Simulation summary

Calculations on a W atom occupying a Nb lattice site in TaNbCN (Pmm2) (1 of 8 replaced) with PET-OMAD-S (machine-learned potential) yield a substitution energy of 0.64 eV.

With DFT-r2SCAN, we obtain for a Ga atom occupying a Zn lattice site in Zn2Al5 (C2/m) (biaxial ε∥ = +1.5% in (001) ({311} in cubic indices), 1/10 substitution) (remark: doubtful: it includes the strain energy of another functional's geometry) a substitution energy of 0.00 eV.

With DFT-PBEsol, we obtain for a Sn atom occupying a Zn lattice site (site 2 of 3) in ordered Mg0.5Zn0.5O (Cm) (1 of 6 replaced) a substitution energy of 1.66 eV.

With DFT-PBEsol, we obtain for Sr substituting for Ba in BaMn2As2 (I4/mmm) (1 in 5) a substitution energy of 0.22 eV.